Mn5W [C2/m, monoclinic] by r²SCAN (remark: doubtful: the cells may be in different spin or electronic states, so their differences needn't come from the stated change) => net magnetic moment μ 0.97 μB per atom
In3Al2N2As3 [R3m, rhombohedral], keeping the In3Al2N2P3 lattice by TPSS => N(E) within ~0.2 eV of E_F 0.068 states/eV per atom
Ni3In2Ge [P6/mmm, hexagonal] by DFT-LDA => V/N 15.4 Å³ per atom
Mg2Cd2Te3S [Pm, monoclinic] by r²SCAN => static relative permittivity 7.7
SbAl3As4 [P3m1] by GGA-PBEsol => formation energy from the elements -0.18 eV atom⁻¹
wurtzite ZnS, ε_[1-100] = +0.75%, uniaxial by r²SCAN => mean strain normal to the load axis -0.217 %
CoPd3Ni4 [P4/mmm, tetragonal] by GGA-PBEsol (remark: without LO-TO splitting) => top zone-centre optical mode 266 cm-1
Ti2PtNiGe2 [R3m], +1% uniaxial strain along [0001] by GGA-PBEsol => elastic strain energy 1.121 meV atom⁻¹, σ (uniaxial, tension positive) 2.243 GPa
LaTiRh2Zn [I-4m2] by GGA-PBEsol (remark: without LO-TO splitting) => top zone-centre optical mode 251 cm-1
ErPtP [F-43m] by SOGGA11 => V/N 20.7 Å³ per atom
CeCoGe3 [I4mm, tetragonal], ε_[100] = +1%, uniaxial by PET-OMat-S (machine-learned potential) => lowest Γ-point phonon frequency excluding acoustic modes (imaginary reported as negative) 93.80 cm-1
MgLuNi2P2 [P-3m1, trigonal], keeping the MgLaNi2P2 lattice by HSE => N(E) within ~0.2 eV of E_F 0.455 states/eV per atom